{"compound": "Li2ZnCoF7", "space_group": "Imma", "method": "PBE+U", "maximum spin magnetic moment on a single atom [Bohr magnetons]": 3.240}
{"compound": "AuFeOS", "space_group": "R3m", "system": "+2.4% biaxial strain in the (0001) plane", "method": "rev-vdW-DF2", "maximum spin magnetic moment on a single atom [Bohr magnetons]": 1.739, "E_strain [meV atom⁻¹]": 10.83, "mean in-plane normal stress in the tension-positive convention [GPa]": 4.797}
{"compound": "InCr2FeO4Cl4", "system": "nanosheet", "method": "HSE06 hybrid DFT", "remark": "not the ground state", "maximum spin magnetic moment on a single atom [Bohr magnetons]": 4.017}
{"compound": "Ca2Mn3Ge2", "space_group": "Pmma", "method": "GGA-PBE", "maximum spin magnetic moment on a single atom [Bohr magnetons]": 3.090}
{"compound": "tetragonal ordered NaMnP0.5As0.5", "space_group": "P4mm, tetragonal", "system": "spins alternating (100) planes", "method": "revPBE", "maximum spin magnetic moment on a single atom [Bohr magnetons]": 3.122}
{"compound": "trigonal MnZnSe2", "space_group": "P3m1, trigonal", "system": "-2.4% biaxial strain in the (11-20) plane", "method": "GGA-PBEsol", "maximum spin magnetic moment on a single atom [Bohr magnetons]": 4.168, "E_strain [meV atom⁻¹]": 7.330, "mean in-plane normal stress in the tension-positive convention [GPa]": -1.895}
{"compound": "monoclinic Rb2TlVO4", "space_group": "P2_1/m, monoclinic", "method": "r2SCAN meta-GGA", "maximum spin magnetic moment on a single atom [Bohr magnetons]": 0.000}
{"compound": "tetragonal Ba2CuTeO6", "space_group": "I4/m, tetragonal", "system": "on the lattice of Sr2CuTeO6", "method": "HSE06 hybrid DFT", "maximum spin magnetic moment on a single atom [Bohr magnetons]": 0.767}
{"compound": "tetragonal lithium hexafluoromolybdate(IV)", "space_group": "P4_2/mnm, tetragonal", "method": "PBE+U", "maximum spin magnetic moment on a single atom [Bohr magnetons]": 1.076}
{"compound": "PrBiTe2Cl2", "space_group": "P4mm", "system": "+1% uniaxial strain along [110], other dimensions held", "method": "PBE+D3", "maximum spin magnetic moment on a single atom [Bohr magnetons]": 2.132}
{"compound": "tetragonal ordered Ba0.5Sr0.5RuO3", "space_group": "P4/mmm, tetragonal", "method": "GGA-PBE", "remark": "doubtful", "maximum spin magnetic moment on a single atom [Bohr magnetons]": 1.280}
{"compound": "hexagonal Cs3V3C2O12", "space_group": "P-62m, hexagonal", "method": "r2SCAN meta-GGA", "maximum spin magnetic moment on a single atom [Bohr magnetons]": 0.870}